Simulation summary

* orthorhombic GePbCSn (Pmm2): PBEsol mass per unit volume 7.395 g cm⁻³, mean nearest-neighbor separation 2.348 Å, length of lattice vector a 3.571 Å, lattice parameter b 4.245 Å, length of lattice vector c 6.082 Å, average Pb-site bond length (2 nearest neighbors) 2.389 Å
* platinum ditelluride, 2D form: HSEsol ionisation energy 5.14 eV
* orthorhombic ordered Sn$_{0.75}$Ge$_{0.25}$O$_{2}$ (Immm), biaxially strained by +1% in the (100) plane: PBEsol calculated E$_{g}$ 0.81 eV
* MgCuVO4 (Cmcm): PBE+U ΔH$_{f}$ -2.22 eV atom⁻¹
* Sn2ZrTiO6 (Amm2), on the lattice of Pb2ZrTiO6: PBE mean nearest-neighbor separation 2.005 Å, average Sn-site bond length (8 nearest neighbors) 2.689 Å
* orthorhombic Cu$_{2}$MnSn (Cmcm): PBEsol total magnetic moment per atom 0.81 μB/atom; vs experiment: Cu2MnSn (Fm-3m): saturation moment per atom = 1.02 μB
* tetragonal Li$_{4}$ReO$_{4}$ (I4/m): CHGNet 0.3.0 (machine-learned potential) (remark: doubtful: it relaxed to a cell whose proportions differ from the given one's by over 8%) volume 9.7 Å³/atom
* Sc2LuAlO6 (R3): RPBE reciprocal of the direction-averaged inverse hole effective mass 1.968 m0
* monoclinic WMoGe$_{2}$Si$_{2}$ (C2/m), biaxially strained by -0.75% in the (010) plane: PBEsol D(E) averaged from about 0.2 eV below to about 0.2 eV above E$_{F}$ 0.127 states/eV per atom, E$_{strain}$ 2.359 meV/atom, mean in-plane stress (negative in compression) -3.578 GPa
* orthorhombic InGaSeTe (Pbcm): LDA volume 26.0 Å³/atom
* tetragonal LaOCl (P4/nmm), +4.5% biaxial strain in the (100) plane: PBE lowest zone-centre optic mode frequency (negative when imaginary) 76.16 cm^-1, mean electronic dielectric constant ε$_{∞}$ 4.142, zero-frequency electronic refractive index (directional average) 2.035
* LiAgB2C2 (P-3m1): PET-OMat-S (machine-learned potential) volume 8.9 Å³/atom